* Ag2InBS4 in I-4, Ag vacancy, site 2c at 0 0.5 0.25: r2SCAN with HSE06 band edges (0/-) acceptor level above the valence band 0.11 eV, (0/-) acceptor level below the conduction band 2.04 eV
* SbSe2 in C2/m, (111) surface, ending in Se over Se and Sb, from the bulk band edges: r2SCAN+rVV10 valence band maximum below the vacuum level 5.4 eV
* potassium hexafluoroiridate(V) (KIrF6) in No. 148, (02-21) face, terminated by F over half a layer of K and F: r2SCAN meta-GGA theoretical band gap at the surface 0.15 eV
* AgAuF4 in I4/mcm, Au vacancy: r2SCAN with HSE06 band edges (remark: further charges may be stable) no-phonon line energy for hole trapping by the defect in charge state -1 1.42 eV, relaxation energy for hole capture in charge state -1 0.15 eV, emission maximum assuming radiative hole capture by a center of charge -1 1.27 eV, free-to-bound emission linewidth at 300 K (hole capture in charge state -1) 0.20 eV
* α-quartz GeO2 in P3121, Hf on Ge's site next to interstitial H: r2SCAN meta-GGA (remark: the host may rearrange around Hf_Ge–H_i(-1)) (+/-) transition level above the valence band 3.67 eV
* (Bi0.9375As0.0625)2S3 in No. 62, random-alloy phase: HSE06 hybrid DFT theoretical band gap 2.0 eV
* rock-salt yttrium monosulfide, (110) face, terminated by YS over YS: r2SCAN meta-GGA work function φ 2.7 eV
* KCu2NbSe4 in No. 40, antisite niobium on the copper sublattice, site 4b, x/a = 0.25, y/b = 0.39, z/c = 0.25: HSE06 hybrid DFT (+/0) donor level above the valence band 0.88 eV, (+/0) donor level below the conduction band 1.34 eV, (0/-) acceptor level above the valence band 1.92 eV, (0/-) acceptor level below the conduction band 0.29 eV
* Ni2Ge0.25Fe0.75O4 in No. 227, random-alloy phase: r2SCAN+U E_f -1.4 eV per atom
* Ba2SrSnO in No. 74, (011) face, terminated by half a layer of O over 2 Ba: r2SCAN+rVV10 surface energy 0.8 J/m^2
* Y4AsTe2Se in No. 10, (10-1) face, terminated by Y over TeSe and, on the other side, terminated by Y over AsTe: r2SCAN+rVV10 average surface energy 0.72 J/m^2, tensile surface stress averaged over both faces and all in-plane directions 1.5 N/m
* Cu2MgSiSeS3 in Cm, Al on Mg's site: DD-RSH-CAM (+/0) donor level above the valence band 2.68 eV, (+/0) donor level below the conduction band 0.69 eV, (0/-) acceptor level above the valence band 3.04 eV, (0/-) acceptor level below the conduction band 0.33 eV